First-principles data

We ran PBEsol on HSE06 geometries on Pd substituting for Al in aluminum nitride (charge +1, spin 1, about C3v symmetry, nucleus: N with 3 Al at 1.93 to 1.94 Å and 1 Pd at 2.00 Å, 2.0 Å from the atom with the most spin) and found that its a_iso(¹⁴N) is 0.49 MHz, its nitrogen-14 anisotropic hyperfine parameter (A∥ − a)/2 is -1.03 MHz, its ¹⁴N nuclear quadrupole coupling constant is 4.43 MHz and its net unpaired spin inside the atomic Voronoi polyhedron is 0.041 electrons.
When the Si–vacancy complex (Si_B–V_B) in boron nitride [F-43m] (charge -1, spin 1/2, about Cs symmetry, nucleus: N with 3 B at 1.47 to 1.48 Å, 2.8 Å from the atom with the most spin, mean of 2 alike) is calculated with DD-PBE0 on HSE06 geometries, the a_iso(¹⁴N) is 5.35 MHz, the nitrogen-14 anisotropic hyperfine parameter (A∥ − a)/2 is 2.37 MHz, the ¹⁴N nuclear quadrupole coupling constant is -3.04 MHz and the net unpaired spin inside the atomic Voronoi polyhedron is 0.040 electrons.
When Au in an interstitial position in gallium(III) nitride (charge 0, spin 1/2, about C1 symmetry, nucleus: N with 3 Ga at 1.92 to 1.95 Å and 1 Au at 2.04 Å, 2.7 Å from the atom with the most spin) is calculated with DD-PBE0 on HSE06 geometries, the a_iso(¹⁴N) is 31.7 MHz, the nitrogen-14 anisotropic hyperfine parameter (A∥ − a)/2 is 5.93 MHz, the ¹⁴N nuclear quadrupole coupling constant is 1.50 MHz and the net unpaired spin inside the atomic Voronoi polyhedron is 0.116 electrons.